Compound & Space group & Case & Theory & Result \\
\hline
CuIrS2 & C2/m, #12 & (100)-oriented surface, 11.7 Å thick film & r²SCAN & ionisation energy 3.96 eV \\
Ra2MgF6 & I4/mmm, #139 & neutral Vac_F defect (2-fold site), supercell size: 45 atoms & HSE06 & calculated widest gap in the density of states around EF 5.580 eV; calculated energy of the lowest unoccupied state relative to the highest occupied state 1.802 eV; total spin magnetic moment of the cell 1 μB; maximum local spin moment 0.027 μB \\